At the r2SCAN level, the Mössbauer hyperfine parameters of 197Au in Ag$_2$Au$_3$F$_6$ (R$\bar{3}$c) shows a quadrupole splitting (Au) of -0.97 mm/s, a field gradient Vzz (Au) of -9.10 ×10²¹ V/m² and a field gradient's asymmetry (Au) of 0.02.
According to r2SCAN with HSE06 band edges, interstitial Sr in Sr2(NO3)(OH)3 (P-62m) (remark: further charges may be stable) has a unpaired electrons (charge 0) of 2.
According to r2SCAN+rVV10 with HSE06 band edges, F$\bar{4}$3m BP(100) covered by I$\bar{4}$3d Bi$_4$Ge$_3$O$_{12}$(100) (remark: this method missed its lab check) has a conduction offset (film less substrate) of -0.18 eV.
According to HSE06+SOC, Li$_2$CeP$_2$ (P$\bar{3}$m1) (remark: The electrons are so heavy that they may hop rather than move in bands, which the calculation assumes) has a undoped Seebeck coefficient (900 K) of 756 μV/K.
At the r2SCAN+U shifted to the HSE06 gap level, NiCrV$_4$O$_{12}$ (P1) shows an onset of direct absorption at 10 per μm of 2.80 eV.
At the r2SCAN+SOC level, SrYCuSe$_2$S (Cmcm) shows a undoped Seebeck coefficient (600 K) of -400 μV/K.
According to r2SCAN with HSE06 band edges, substitutional Ni on the Ta site in Ba$_3$CdTa$_2$O$_9$ (P$\bar{3}$m1) (at the allowed chemical potentials that minimize its formation energy) has a formation energy with Fermi level in mid gap of 0.47 eV.
According to r2SCAN, CaAuInGa (C2/m) has a field gradient Vzz (Au) of -8.33 ×10²¹ V/m² and a field gradient's asymmetry (Au) of 0.94.
According to r2SCAN with HSE06's shift, a-Se$_{0.56}$Te$_{0.38}$Ge$_{0.06}$ has a computed Tauc gap of 1.144 eV and a refractive index at 1550 nm of 3.201.
According to r2SCAN with HSE06 band edges, substitutional Fe on the Sc site in scheelite ScVO$_4$ has a unpaired electrons (charge +3) of 2.
At the r2SCAN+SOC level, Ni$_3$Pt (P4/mmm) shows an orbital moments (spins along c, Pt) of 0.072 μB.
At the r2SCAN+rVV10 level, KOsONBr$_5$ (P$\bar{1}$) shows a quadrupole coupling size (Os) of 648 MHz and a highest NQR line (Os) of 324 MHz.